Simulation summary

SiO2 (P6322), substitutional Zn impurity at the Si site, 1 in every 12 substituted / PBEsol+SOC / net spin magnetic moment per cell 2 Bohr magnetons / maximum local spin moment 0.365 Bohr magnetons / largest orbital moment magnitude on any atom 0.009 Bohr magnetons
Ca2RuH6 (Fm-3m), substitutional Li impurity at the Ca site, 1 in every 8 substituted / DFT-HSE06 / net spin magnetic moment per cell 1 Bohr magnetons / maximum local spin moment 0.235 Bohr magnetons
YAlCO (R-3m), neutral Al vacancy, 32 atoms per supercell / DFT-r2SCAN / net spin magnetic moment per cell 1 Bohr magnetons / maximum local spin moment 0.235 Bohr magnetons
NbV2Sn2S10 (P-3m1), substitutional Bi impurity at the Sn site, 1 in every 6 substituted / rVV10 (remark: doubtful) / net spin magnetic moment per cell 6.679 Bohr magnetons
AlSb (F-43m), Pb substituting for Al, 1 in 27 / AM05 (remark: doubtful) / net spin magnetic moment per cell 0.249 Bohr magnetons / maximum local spin moment 0.023 Bohr magnetons
α-quartz GeO2, substitutional Cd impurity at the Ge site, 1 in every 9 substituted / PBEsol+SOC / net spin magnetic moment per cell 1.998 Bohr magnetons / maximum local spin moment 0.550 Bohr magnetons / largest orbital moment magnitude on any atom 0.018 Bohr magnetons
alpha-Zn3V2O8, substitutional Fe impurity at the vanadium site, 1 in every 4 substituted / r2SCAN+rVV10 (remark: doubtful: the cell isn't fully relaxed) / net spin magnetic moment per cell 3 Bohr magnetons / maximum local spin moment 2.204 Bohr magnetons
Ti2PtNiGe2 (P-4m2), neutral Ge-on-Ni antisite, 24-atom cell / r2SCAN+rVV10 (remark: doubtful: the moment doesn't fit the electron count, so bands are partly filled on this k-mesh) / net spin magnetic moment per cell 3.357 Bohr magnetons / maximum local spin moment 0.529 Bohr magnetons